1. GaAlHgNi$_3$ in Pmmm, no. 47, under biaxial strain of +0.5% in the (001) plane: MACE-MPA-0 (machine-learned potential) V/N 13.4 Å³/atom
2. ordered Si$_{0.5}$Ge$_{0.5}$ in P-6m2, no. 187, under biaxial strain of -0.75% in the (10-10) plane: PBEsol energy difference ΔE with respect to the unstrained lattice 1.448 meV per atom, average in-plane stress (σ$_{xx}$ + σ$_{yy}$)/2 (tensile > 0) -1.424 GPa
3. T′-lanthanum copper oxide in I4/mmm, no. 139, strained +1.8% in shear between [001] and [110]: PBEsol+DMFT largest paramagnetic-state d-shell local moment at long times 0.154 μ_B, maximum equal-time d-shell moment 0.729 μ_B, ratio of the quasiparticle effective mass to the band mass 1.463
4. Co$_3$Si in P6$_3$/mmc, no. 194: PET-OMat-S (machine-learned potential) formation energy per atom -0.27 eV atom⁻¹
5. CoPuC$_2$ in Amm2, no. 38, under biaxial strain of +0.75% in the (001) plane: CHGNet 0.3.0 (machine-learned potential) (remark: without LO-TO splitting) highest-frequency Γ mode without LO–TO splitting 1150 1/cm
6. Ir4CoAl5 in P4/mmm, +1.2% biaxial strain in the (001) plane: r2SCAN DOS within ~0.2 eV of E$_F$ 0.166 states/eV per atom, spin polarization ratio near the Fermi energy 26.83 %, largest single-site spin moment (m$_{max}$) 0.795 μ_B, energy difference ΔE with respect to the unstrained lattice 4.880 meV per atom, average in-plane stress (σ$_{xx}$ + σ$_{yy}$)/2 (tensile > 0) 5.158 GPa
7. AlY$_6$N$_7$ in I4/mmm, no. 139, with the lattice vectors of Sc$_6$AlN$_7$: r2SCAN mean nearest-neighbour (NN) spacing 2.142 Å, Y-site bond length averaged over the 6 nearest neighbours 2.245 Å
8. Ni$_{12}$FeSn$_3$ in P4/mmm, no. 123: PBEsol DOS within ~0.4 eV of E$_F$ 0.806 states/eV per atom, spin polarization ratio near the Fermi energy -15.99 %, largest single-site spin moment (m$_{max}$) 2.883 μ_B
9. In3SiN in Cmcm: MACE-MPA-0 (machine-learned potential) (remark: without LO-TO splitting) highest-frequency Γ mode without LO–TO splitting 258 1/cm
10. Ga2GeO5 in C2/c: PBEsol average electron effective mass 0.25 m_e
11. Pb$_2$MgCaP$_4$ in I-4, no. 82: PBEsol m$_h$* (harmonic average over directions) 0.255 m_e
12. AlCd$_2$CuTe$_4$ in I-42m, no. 121: PET-MAD-S 1.6 (machine-learned potential) lowest ω$_{opt}$(Γ) (< 0 if imaginary) 45.98 1/cm